DFT results

Compound & Symmetry & Theory & Electron band mass [m_e] \\
\hline
RbSrHgBi & F$\bar{4}$3m & r2SCAN+rVV10 & 0.20 \\
Nd$_3$CuGeS$_7$ & P6$_3$ & DFT-r2SCAN & 0.82 \\
Rb$_6$BaBr$_8$ & Fm$\bar{3}$m & r2SCAN+rVV10 & 0.40 \\
Fr$_2$LiTmAt$_6$ & Fm$\bar{3}$m & r2SCAN+rVV10 & 1.30 \\